{"formula": "H_i in amorphous InGaZnO₄ with a low mass density of 4.75 g/cm³", "case": "sample #2, 168 atoms", "xc": "HSE06 + transition-state theory with r2SCAN prefactors", "remark": "a learned potential made the glass; the activation energy is too high, to judge by measurements", "log10 of the effective defect diffusivity in cm²/s at 100 °C, Fermi level at the conduction band minimum, including trapping at charge -1": -23.8, "log10 of the effective defect diffusivity in cm²/s at 200 °C, Fermi level at the conduction band minimum, including trapping at charge -1": -19.0, "log10 of the effective defect diffusivity in cm²/s at 300 °C, Fermi level at the conduction band minimum, including trapping at charge -1": -15.9, "log10 of the effective defect diffusivity in cm²/s at 400 °C, Fermi level at the conduction band minimum, including trapping at charge -1": -13.8}